Computed values

Q: What does r²SCAN+rVV10 give for a short-circuited NbN(111)/AlN(0001)/NbN(111) capacitor with a wurtzite film and Nb-terminated electrodes (8 cation planes thick, rock-salt NbN strained to fit the film, abrupt single-domain model, at the interface that the polarization points away from) (remark: not checked against measurements; an electrode reconstructed)?
A: The areal density of contacts from the film's N to the electrode's Nb is 12.0 per nm², the shortest length of contacts from the film's N to the electrode's Nb is 2.11 Å, the mean length of contacts from the film's N to the electrode's Nb is 2.11 Å, the areal density of contacts from the film's Al to the electrode's Nb is 36.0 per nm², the shortest length of contacts from the film's Al to the electrode's Nb is 3.20 Å and the mean length of contacts from the film's Al to the electrode's Nb is 3.20 Å.

Task: estimate the r²SCAN+rVV10 result for a shorted capacitor of wurtzite Al0.67Sc0.33N (0001) between Nb-ended NbN(111) electrodes (8 cation planes thick, ordered alloy with zigzag chains of the rarer cation, rock-salt NbN strained to fit the film, abrupt single-domain model, at the interface that the polarization points away from) (remark: not checked against measurements; the electrode is strained by up to 5.0%).
Answer: areal density of contacts from the film's N to the electrode's Nb 10.9 per nm², shortest length of contacts from the film's N to the electrode's Nb 2.08 Å, mean length of contacts from the film's N to the electrode's Nb 2.13 Å, areal density of contacts from the film's Sc to the electrode's Nb 10.9 per nm², shortest length of contacts from the film's Sc to the electrode's Nb 3.12 Å and mean length of contacts from the film's Sc to the electrode's Nb 3.14 Å

Task: estimate the r²SCAN+rVV10 result for a shorted capacitor of wurtzite GaN (0001) between N-ended NbN(111) electrodes (8 cation planes thick, rock-salt NbN strained to fit the film, abrupt single-domain model, at the interface that the polarization points away from) (remark: not checked against measurements).
Answer: areal density of contacts from the film's N to the electrode's Nb 11.4 per nm², shortest length of contacts from the film's N to the electrode's Nb 2.25 Å, mean length of contacts from the film's N to the electrode's Nb 2.25 Å, areal density of contacts from the film's Ga to the electrode's Nb 34.2 per nm², shortest length of contacts from the film's Ga to the electrode's Nb 3.42 Å and mean length of contacts from the film's Ga to the electrode's Nb 3.42 Å